Calculated properties

- CsBaHg4 [P6/mmm]: r2SCAN EFG tensor eigenvalue Vzz for Cs -4.13 ×10²¹ V/m², cesium electric field gradient (EFG) asymmetry parameter 0.00, absolute value of the nuclear quadrupole coupling constant of cesium 0.342 MHz, highest NQR transition frequency for Cs 0.073 MHz